ωB97M-V//ωB97X-D3(BJ) gives the reaction TaCl<sub>4</sub>(NiPr<sub>2</sub>)(g) + e⁻ → TaCl<sub>4</sub>⁻(g) + NiPr<sub>2</sub>(g) (remark: not checked against measurements; a ground state's spin is unsure) a thermochemical threshold E<sub>th</sub>(0 K) of 1.27 eV.
CCSD(T)//ωB97X-D3(BJ) gives the gas-phase dissociative electron attachment e⁻ + SiCl3(StBu) → SiCl2(StBu) + Cl⁻ (remark: not checked against measurements) a thermochemical threshold E<sub>th</sub>(0 K) of 1.09 eV.
B2GP-PLYP-D3(BJ)//ωB97X-D3(BJ) predicts that the Cr(CO)<sub>4</sub>⁺ + PF<sub>3</sub>⁻ channel in the electron-impact ion-pair dissociation of gas-phase Cr(CO)<sub>4</sub>(PF<sub>3</sub>) (remark: not checked against measurements; a ground state's spin is unsure) has a thermochemical threshold E<sub>th</sub>(0 K) of 10.01 eV.
PBE0-D3(BJ)//ωB97X-D3(BJ) predicts that the gas-phase ion-pair formation e⁻ + AsMe2(NHtBu) → AsMe(NHtBu)⁺ + CH3⁻ + e⁻ (remark: not checked against measurements) has a thermochemical threshold E<sub>th</sub>(0 K) of 8.93 eV.